First-principles data

Compound & Case & Functional & Remark & Result \\
\hline
amorphous Si₄₀O₄₀N₁₈C₁₀H₁₄ cell representing SiOCN with 11 at.% H & one NH3 molecule, at one cell's bottleneck, in a ring of 8 Si, 2 C, 1 N and 5 O atoms, centred 2.22 Å from the nearest atom of the undisturbed glass, closest contact H to N 1.91 Å & r²SCAN on r²SCAN+rVV10 geometries & not checked against measurements; the glass is a bond-switching model & ETS − E_gas for permeation (TS: highest point of the easiest path through the glass, gas: free-gas reference state) 0.66 eV; ETS − E_min for diffusion (TS: highest point of the easiest path through the glass, min: lowest-energy site) 1.29 eV \\
amorphous phase of Si₄O₅N₂ & one CO2 molecule, at one cell's bottleneck, in a ring of 6 Si, 1 N and 5 O atoms, centred 1.97 Å from the nearest atom of the undisturbed glass, closest contact C to O 2.43 Å & r²SCAN+rVV10 & not checked against measurements; a learned potential made the glass; for the intact gas, which may also react with the glass & ETS − E_gas for permeation (TS: highest point of the easiest path through the glass, gas: free-gas reference state) 1.39 eV; ETS − E_min for diffusion (TS: highest point of the easiest path through the glass, min: lowest-energy site) 1.93 eV; zero-point energy (ZPE) correction to the energy barrier for permeation 0.05 eV \\
Si₄₆N₃₂C₂₆H₂₈ model of a-SiCN:H at 21 at% H & one N2 molecule & PBE0-D3(BJ) on r²SCAN+rVV10 geometries & not checked against measurements; the glass is a bond-switching model; for the intact gas, which may also react with the glass; may be too low, as a cell with no path isn't counted; in some cells the gas only turns or shifts at the saddle, or the gas is partly an ion, which semilocal DFT favours, or the top is approximate, as no saddle converged & 4-cell median of the bottleneck energy on the easiest permeation path through the glass, relative to the permeant in vacuum 1.89 eV \\
amorphous Al2O3 & one Ar atom, at one cell's bottleneck, in a ring of 5 Al and 5 O atoms, centred 1.9 Å from the nearest atom of the undisturbed glass, closest contact Ar to Al 2.46 Å & PBE0-D3(BJ) on r²SCAN+rVV10 geometries & not checked against measurements; a learned potential made the glass; bonds of the glass change & ETS − E_gas for permeation (TS: highest point of the easiest path through the glass, gas: free-gas reference state) 4.92 eV; ETS − E_min for diffusion (TS: highest point of the easiest path through the glass, min: lowest-energy site) 3.79 eV \\